## K5LiBi2 (#194)
r2SCAN+rVV10 results
energy above the ground-state hull: 23 meV per atom
cohesive energy E_c: 1.92 eV/atom
volumetric mass density: 3.07 g/cm³
heat of formation with spin-orbit effects included: -0.500 eV/atom